DFT results

Compound; Symmetry; Case; Theory; Remark; Dipolar hyperfine constant T(¹⁸³W) (A∥ = A_iso + 2T) [MHz]
ordered Hf0.5Zr0.5O2; Pc, no. 7; oxygen–tungsten defect pair (O_i–W_Hf), polar orthorhombic phase, Hf and Zr in alternate (001) planes, charge -1, spin 1/2, about C1 symmetry, nucleus: W with 7 O at 1.85 to 2.24 Å, part of the defect and with the most spin; r2SCAN on HSE06 geometries; "transition-metal guests' couplings missed their lab check; the orbital term is left out, and may be large; the isotropic part lacks core polarization; in a test radical the isotropic part was over 25% off the all-electron value"; -29.7